First-principles data

rev-vdW-DF2 run on Al(iPr-amd)(C2H5) adsorbed on Al-terminated θ-CuAl2(001), iPr-amd: N,N'-diisopropylacetamidinate finished: shortest bond from adsorbate Al to surface Al = 2.57 Å, shortest bond from adsorbate C to surface Al = 2.10 Å, shortest bond from adsorbate N to surface Al = 2.01 Å, longest Al-C bond length within the adsorbate = 2.52 Å, longest C-C bond length within the adsorbate = 1.54 Å, longest Al-N bond length within the adsorbate = 1.99 Å
rev-vdW-DF2 run on AlHBr₂/Al₃Sc(111) with mixed Al/Sc termination (remark: some starts fell apart, so it may be short-lived) finished: shortest bond from adsorbate Al to surface Al = 2.65 Å, shortest bond from adsorbate Al to surface Sc = 3.13 Å, shortest bond from adsorbate Br to surface Sc = 2.78 Å, shortest bond from adsorbate Br to surface Al = 3.01 Å, longest Al-Br bond length within the adsorbate = 2.59 Å, Al-H bond length within the adsorbate = 1.59 Å
rev-vdW-DF2 run on Al(C2H5)3 adsorbed on Al-terminated RuAl(100) precovered with 1.9 tmm per nm², 1.07 nm² cell, tmm: trimethylenemethane finished: shortest bond from adsorbate Al to surface Al = 2.60 Å, shortest bond from adsorbate Al to surface Ru = 2.74 Å, shortest bond from adsorbate C to surface Al = 2.27 Å, longest Al-C bond length within the adsorbate = 2.15 Å, longest C-C bond length within the adsorbate = 1.54 Å
rev-vdW-DF2 run on AlH(N(CH₃)₃) adsorbed on Al-terminated Al₃Ta(110) finished: shortest bond from adsorbate Al to surface Al = 2.57 Å, shortest bond from adsorbate Al to surface Ta = 2.70 Å, shortest bond from adsorbate H to surface Al = 1.90 Å, Al-N bond length within the adsorbate = 2.10 Å, longest C-N bond length within the adsorbate = 1.49 Å, Al-H bond length within the adsorbate = 1.74 Å